Computed values

With r2SCAN meta-GGA, we obtain for the metal atom (of those within 4 Å) whose 1s level changes most at interstitial H (charge +1) in am-InGaZnO4 (remark: such values missed their lab check; a learned potential made the glass; some sites aren't minima in HSE06; some sites include a lasting rearrangement of the glass) a size of the quadrupole coupling C_Q of ⁶⁷Zn (mean over 25 sites where that is Zn) of 23.1 MHz, a size of the quadrupole coupling C_Q of ⁶⁷Zn (lowest of 25 sites where that is Zn) of 8.6 MHz, a size of the quadrupole coupling C_Q of ⁶⁷Zn (highest of 25 sites where that is Zn) of 43.0 MHz, a scatter (1σ) of the size of the quadrupole coupling C_Q of ⁶⁷Zn (over 25 sites where that is Zn) of 8.1 MHz, a size of the quadrupole coupling C_Q of ⁶⁷Zn (mean over the 16 sites where it's bonded to 4 O) of 26.2 MHz and a size of the quadrupole coupling C_Q of ⁶⁷Zn (mean over the 8 sites where it's bonded to 5 O) of 15.6 MHz.